First-principles data

| formula | symmetry | theory | result |
|---|---|---|---|
| Mo12P7 | P-6, No. 174 | r²SCAN | absorption of a small sphere in water (400 to 700 nm) 11 μm²/μm³; absorption of a small sphere in water (700 to 1350 nm) 3.6 μm²/μm³ |
| KTlO | C2/m, No. 12 | r2SCAN+SOC | r2SCAN gap with the coupling 1.48 eV |
| Tl4PoSe4 | C2/m, No. 12 | r2SCAN+rVV10 | electron density of states mass 0.54 m_e; effective density of conduction states at 300 K 9.9e+18 per cm³; distance to the next conduction band 0.71 eV; hole mass 0.36 m_e; hole density of states mass 0.35 m_e; effective density of valence states at 300 K 5.1e+18 per cm³ |
| Sr2GdRuO6 | I4/m | r2SCAN shifted to the HSE06 gap | theoretical onset above band gap 0.70 eV; onset of direct absorption at 10 per μm 3.09 eV; direct absorption at 589 nm 0.00 per μm; efficiency of an ideal solar cell 0.5 μm thick by direct absorption 5.4 % |
| ilmenite-type LiNbO3 | - | r²SCAN | electrons per atom (filled shells, Nb 4d) 2.5; band centre from the valence band top (filled shells, Nb 4d) -3.10 eV; electrons per atom (filled shells, O 2p) 4.9; band centre from the valence band top (filled shells, O 2p) -1.69 eV |
| MgAlB4 | Pbam, No. 55 | r²SCAN | field gradient Vzz (Mg) -0.45 ×10²¹ V/m²; field gradient's asymmetry (Mg) 0.75; quadrupole coupling size (Mg) 2.14 MHz; highest NQR line (Mg) 0.590 MHz; field gradient Vzz (Al) -0.52 ×10²¹ V/m²; field gradient's asymmetry (Al) 0.43 |
| Ba3Fe2PtO9 | P63mc, No. 186 | r2SCAN+U | electron density of states mass 4.8 m_e; effective density of conduction states at 300 K 2.6e+20 per cm³; distance to the next conduction band of its spin 0.53 eV; hole mass 6.8 m_e; hole density of states mass 15 m_e; effective density of valence states at 300 K 1.4e+21 per cm³ |
| Sr3Ag4Sn2 | C2/m, No. 12 | r²SCAN | reflectance (450 nm) 51 %; reflectance (550 nm) 57 %; reflectance (633 nm) 57 %; reflectance (650 nm) 55 % |
| V12FePt3 | Pmmm | r²SCAN | states at Fermi level with spin-orbit coupling 0.86 per eV per atom; cohesive energy with spin-orbit coupling 5.13 eV/atom |
| SrLaPt | Pmmn, No. 59 | r2SCAN+rVV10 | mean Bader basin volume (Sr) 33.4 Å³; mean Bader basin volume (La) 31.6 Å³; mean Bader basin volume (Pt) 44.7 Å³ |
| Rb2CeAg2Se4 | C2/m, No. 12 | r2SCAN+rVV10 | nearest neighbours (Ag–Se) 2.63 Å; nearest neighbours (Ce–Se) 2.87 Å; nearest neighbours (Rb–Se) 3.45 Å |
| Zr6MnAl2 | P-62m | r²SCAN | elastic constant (C11) 165 GPa; elastic constant (C12) 56.5 GPa; elastic constant (C13) 64.3 GPa; elastic constant (C33) 109 GPa; elastic constant (C44) 49.3 GPa |
| Li2CdSnBr6 | R3 | r2SCAN+rVV10 | energy of formation -1.22 eV/atom |
| Pd2PtCu2Au2 | C2/m, No. 12 | r²SCAN | interband ε2 (0.5 eV) 104; interband ε2 (0.75 eV) 57; interband ε2 (1 eV) 54; interband ε2 (1.25 eV) 42; interband ε2 (1.5 eV) 29; interband ε2 (2 eV) 18 |
| Ac2ScVO6 | P21/c, No. 14 | HSE | theoretical least direct gap 2.83 eV; theoretical band gap with spin-orbit coupling 2.76 eV |
| Rb3BiSb2O6 | P-3m1, No. 164 | r2SCAN shifted to the HSE06 gap | refractive index at 589 nm (across c) 2.26; refractive index at 589 nm (along c) 2.08 |
| Ba2NH | R-3m, No. 166 | r2SCAN+SOC | valence spin splitting 0.00 meV; valence spin splitting coefficient α 0.00 eV Å; conduction spin splitting 0.00 meV; conduction spin splitting coefficient α 0.00 eV Å |
| Ba4Sr5Ca2 | C2/m, No. 12 | r²SCAN | net moment 0.00 μB/atom |
| Nb6Mn5Fe | Immm, No. 71 | r²SCAN | states at the Fermi level 0.43 per eV per atom |
| Sc5IrAl4 | P4/mmm, No. 123 | r²SCAN | reflectance (450 nm) 53 %; reflectance (550 nm) 58 %; reflectance (633 nm) 60 %; reflectance (650 nm) 60 % |
| Ca3Pd7P2 | Cmmm | r²SCAN | shear modulus 33.5 GPa; Young's modulus 90.9 GPa; Poisson ratio 0.36; density 7.15 g/cm³; hydrostatic bulk modulus 105 GPa; universal anisotropy index 0.30 |
| Sc5GeS5 | C2/m | r²SCAN | shear modulus 58.3 GPa; Young's modulus 142 GPa; Poisson ratio 0.22; density 3.48 g/cm³; hydrostatic bulk modulus 83.3 GPa; universal anisotropy index 0.37 |
| ZrTiI6 | C2/m, No. 12 | r2SCAN+U+rVV10 | largest spin moment within a sphere 1.48 μB |
| CaZrP | P4/nmm, No. 129 | r²SCAN | theoretical band gap 0.00 eV |